First-principles data

β-Ga<sub>2</sub>O<sub>3</sub> in C2/m, monoclinic, S dopant on an O site (SO), O sublattice position coordinated by 3 Ga atoms, mean separation 1.91 Å, total spin magnetization 1 μB (charge state +1), 0 μB (charge state 0) by HSE06 (remark: one charge is never the lowest (negative U)) => configuration coordinate displacement ΔQ for the +1/0 transition 2.51 amu^½ Å, peak atomic displacement for the +1/0 charge-state pair 0.21 angstrom
reconstructed a-SiO<sub>2</sub> surface with F, one impact of a neutral 50 eV Ar atom, 30° off-normal incidence, trajectory 1.24 Å from O 2.6 Å beneath the top and 1.90 Å from Si 4.0 Å beneath the top, 0 K substrate, at the instant the projectile feels the largest force by PBEsol on r²SCAN geometries (remark: not checked against measurements; one trajectory, not a mean; a learned potential made the glass) => E<sub>pot</sub> − E<sub>pot</sub>(slab at rest, projectile at ∞) 7.37 eV